| crystal | functional | valence offset (film less substrate) [eV] | conduction offset (film less substrate) [eV] |
|---|---|---|---|
| P-3m1 SnS2(0001) on P-3m1 Ba5Ta4O15(0001) | r2SCAN+rVV10 with HSE06 band edges | -1.15 | -3.21 |
| MoO3(100) on a K2S3(110) substrate | r2SCAN+rVV10 with HSE06 band edges | -2.84 | -2.00 |
| BaCO3(101) on a Sr2TiO4(001) substrate | r2SCAN+rVV10 with HSE06 band edges | -1.35 | 1.38 |
| LiCl(100) on a Ba2OTe(001) substrate | r2SCAN+rVV10 with HSE06 band edges | -2.73 | 2.75 |